Simulation summary

transition-state theory with Eckart tunneling on ωB97M-V//ωB97X-D3(BJ) gives the gas-phase ligand exchange Ni(dmap)2 + SiH(CH3)3 → NiH(dmap) + Si(CH3)3(OCH(CH2N(CH3)2)(CH3)) (dmap: 1-dimethylamino-2-propoxide) (remark: not checked against measurements; needs a change of spin, so may be far slower; another path, which needs no crossing of spins, may set the rate) a log10 of the reaction probability per collision (100 °C, triplet path, high-pressure limit) of -11.0, a log10 of the reaction probability per collision (200 °C, triplet path, high-pressure limit) of -9.9, a log10 of the reaction probability per collision (300 °C, triplet path, high-pressure limit) of -9.1 and a log10 of the reaction probability per collision (400 °C, triplet path, high-pressure limit) of -8.6.
transition-state theory with Eckart tunneling on ωB97M-V//ωB97X-D3(BJ) gives the exchange reaction Si(CH2CH3)(CH3)3(g) + Zn(C2H5)2(g) → Si(CH2CH3)2(CH3)2(g) + Zn(C2H5)(CH3)(g) (remark: not checked against measurements) a log10 of the reaction probability per collision (100 °C, high-pressure limit) of -36.3, a log10 of the reaction probability per collision (200 °C, high-pressure limit) of -30.2, a log10 of the reaction probability per collision (300 °C, high-pressure limit) of -26.2 and a log10 of the reaction probability per collision (400 °C, high-pressure limit) of -23.4.
transition-state theory with Eckart tunneling on ωB97M-V//ωB97X-D3(BJ) gives the gas-phase protolysis Rh(EtCp)(CO)2 + CH3SH → Rh(CH3S)(CO)2 + EtCpH (EtCpH: 1-ethylcyclopentadiene) (remark: this method missed its lab check on rates; part of the path wasn't followed, so the barrier may be higher) a log10 of the reaction probability per collision (100 °C, high-pressure limit) of -17.0, a log10 of the reaction probability per collision (200 °C, high-pressure limit) of -14.6, a log10 of the reaction probability per collision (300 °C, high-pressure limit) of -13.1 and a log10 of the reaction probability per collision (400 °C, high-pressure limit) of -11.9.
transition-state theory with Eckart tunneling on ωB97M-V//ωB97X-D3(BJ) gives the gas-phase oxidative addition Ru(Me-amd)2(CO) + Si2H6 → Ru(Me-amd)2(SiH3)2(CO) (Me-amd: N,N'-dimethylacetamidinate) (remark: this method missed its lab check on rates; overstated, as the saddle lies below the reactants; may be far slower at low pressure) a log10 of the reaction probability per collision (100 °C, high-pressure limit) of -3.4, a log10 of the reaction probability per collision (200 °C, high-pressure limit) of -3.9, a log10 of the reaction probability per collision (300 °C, high-pressure limit) of -4.3 and a log10 of the reaction probability per collision (400 °C, high-pressure limit) of -4.5.
transition-state theory with Eckart tunneling on ωB97M-V//ωB97X-D3(BJ) gives the gas-phase proton-transfer reaction SnClF3 + HF → SnF4 + HCl (remark: this method missed its lab check on rates) a log10 of the reaction probability per collision (100 °C, high-pressure limit) of -11.0, a log10 of the reaction probability per collision (200 °C, high-pressure limit) of -9.5, a log10 of the reaction probability per collision (300 °C, high-pressure limit) of -8.6 and a log10 of the reaction probability per collision (400 °C, high-pressure limit) of -7.9.
transition-state theory with Eckart tunneling on ωB97M-V//ωB97X-D3(BJ) predicts that the gas-phase proton-transfer reaction WBr5 + CH3CH2OH → W(CH3CH2O)Br4 + HBr (remark: this method missed its lab check on rates; strong spin-orbit coupling is left out) has a log10 of the reaction probability per collision (100 °C, high-pressure limit) of -4.5, a log10 of the reaction probability per collision (200 °C, high-pressure limit) of -4.9, a log10 of the reaction probability per collision (300 °C, high-pressure limit) of -5.0 and a log10 of the reaction probability per collision (400 °C, high-pressure limit) of -5.1.
transition-state theory with Eckart tunneling on ωB97M-V//ωB97X-D3(BJ) gives the homogeneous gas reaction in which Mo(CO)5 oxidatively adds HBr to afford MoHBr(CO)5 (remark: this method missed its lab check on rates; part of the path wasn't followed, so the barrier may be higher; overstated, as the saddle lies below the reactants; may be far slower at low pressure) a log10 of the reaction probability per collision (100 °C, high-pressure limit) of 0.0, a log10 of the reaction probability per collision (200 °C, high-pressure limit) of -0.1, a log10 of the reaction probability per collision (300 °C, high-pressure limit) of -0.4 and a log10 of the reaction probability per collision (400 °C, high-pressure limit) of -0.7.
transition-state theory with Eckart tunneling on ωB97M-V//ωB97X-D3(BJ) predicts that the gas-phase insertion reaction of GeH2 with GeCl4 giving GeH2ClGeCl3 (remark: this method missed its lab check on rates; overstated, as the saddle lies below the reactants; may be far slower at low pressure) has a log10 of the reaction probability per collision (100 °C, high-pressure limit) of -3.9, a log10 of the reaction probability per collision (200 °C, high-pressure limit) of -4.0, a log10 of the reaction probability per collision (300 °C, high-pressure limit) of -4.0 and a log10 of the reaction probability per collision (400 °C, high-pressure limit) of -4.0.
transition-state theory with Eckart tunneling on ωB97M-V//ωB97X-D3(BJ) gives the gas-phase oxidative addition Ru(cod)(CO)2 + CH4 → RuH(CH3)(cod)(CO)2 (cod: 1,5-cyclooctadiene) (remark: this method missed its lab check on rates; may be far slower at low pressure) a log10 of the reaction probability per collision (100 °C, high-pressure limit) of -11.9, a log10 of the reaction probability per collision (200 °C, high-pressure limit) of -10.4, a log10 of the reaction probability per collision (300 °C, high-pressure limit) of -9.3 and a log10 of the reaction probability per collision (400 °C, high-pressure limit) of -8.6.
transition-state theory with Eckart tunneling on ωB97M-V//ωB97X-D3(BJ) predicts that the gas-phase abstraction Cu(hfac)(cod) + H → Cu(cyclo[CH2CH2CHCHCH2CHCHCH])(hfac) + H2 (cod: 1,5-cyclooctadiene, hfac: hexafluoroacetylacetonate) (remark: not checked against measurements) has a log10 of the reaction probability per collision (100 °C, high-pressure limit) of -4.8, a log10 of the reaction probability per collision (200 °C, high-pressure limit) of -4.3, a log10 of the reaction probability per collision (300 °C, high-pressure limit) of -3.9 and a log10 of the reaction probability per collision (400 °C, high-pressure limit) of -3.7.
transition-state theory with Eckart tunneling on ωB97M-V//ωB97X-D3(BJ) predicts that the gas-phase ligand exchange GaF3 + Si(CH3)3(N(CH3)2) → Ga(N(CH3)2)F2 + SiF(CH3)3 (remark: not checked against measurements; overstated, as the saddle lies below the reactants) has a log10 of the reaction probability per collision (100 °C, high-pressure limit) of 0.0, a log10 of the reaction probability per collision (200 °C, high-pressure limit) of 0.0, a log10 of the reaction probability per collision (300 °C, high-pressure limit) of -0.5 and a log10 of the reaction probability per collision (400 °C, high-pressure limit) of -1.3.
transition-state theory with Eckart tunneling on ωB97M-V//ωB97X-D3(BJ) predicts that the gas-phase reaction Cu(dmap)2 + OH → Cu(CH3N(CH3)CH2C(CH3)O)(dmap) + H2O (dmap: 1-dimethylamino-2-propoxide) (remark: not checked against measurements; spin-contaminated; overstated, as the saddle lies below the reactants) has a log10 of the reaction probability per collision (100 °C, high-pressure limit) of -0.4, a log10 of the reaction probability per collision (200 °C, high-pressure limit) of -1.2, a log10 of the reaction probability per collision (300 °C, high-pressure limit) of -1.8 and a log10 of the reaction probability per collision (400 °C, high-pressure limit) of -2.1.
transition-state theory with Eckart tunneling on ωB97M-V//ωB97X-D3(BJ) predicts that the gas-phase abstraction Ga(C2H5)3 + O → Ga(CH3CH)(C2H5)2 + OH (remark: in ωB97M-V at 300 °C it's limited by collisions, so only an upper bound; overstated, as the saddle lies below the reactants; the pair may be trapped as a complex) has a log10 of the reaction probability per collision (100 °C, high-pressure limit) of 0.0, a log10 of the reaction probability per collision (200 °C, high-pressure limit) of 0.0, a log10 of the reaction probability per collision (300 °C, high-pressure limit) of 0.0 and a log10 of the reaction probability per collision (400 °C, high-pressure limit) of 0.0.
transition-state theory with Eckart tunneling on ωB97M-V//ωB97X-D3(BJ) predicts that the gas-phase reaction Hf(CH3O)(MeCp)2(CH3) + cyclo[CH2SiH2CH2SiH2] → Hf(CH2SiH2CH2SiH2(cyclo[CHCHCHCHC(CH3)]))(CH3O)(MeCp)(CH3) (second reactant: a molecular model of a carbosilane ring of two Si; surface modeled: a low-k organosilicate) (remark: not checked against measurements; another of the model's groups binds in the highest saddle, which may lie too low) has a log10 of the reaction probability per collision (100 °C, high-pressure limit) of -35.3, a log10 of the reaction probability per collision (200 °C, high-pressure limit) of -29.3, a log10 of the reaction probability per collision (300 °C, high-pressure limit) of -25.3 and a log10 of the reaction probability per collision (400 °C, high-pressure limit) of -22.5.
transition-state theory with Eckart tunneling on ωB97M-V//ωB97X-D3(BJ) gives the gas-phase silylation ZrCl4 + Si2Cl6 → Zr(SiCl3)Cl3 + SiCl4 (remark: not checked against measurements) a log10 of the reaction probability per collision (100 °C, high-pressure limit) of -30.6, a log10 of the reaction probability per collision (200 °C, high-pressure limit) of -25.3, a log10 of the reaction probability per collision (300 °C, high-pressure limit) of -21.9 and a log10 of the reaction probability per collision (400 °C, high-pressure limit) of -19.4.
transition-state theory with Eckart tunneling on ωB97M-V//ωB97X-D3(BJ) gives the abstraction reaction GeH4 + NH2 → GeH3 + NH3 in the gas phase a log10 of the reaction probability per collision (100 °C, high-pressure limit) of -3.8, a log10 of the reaction probability per collision (200 °C, high-pressure limit) of -3.5, a log10 of the reaction probability per collision (300 °C, high-pressure limit) of -3.2 and a log10 of the reaction probability per collision (400 °C, high-pressure limit) of -3.0.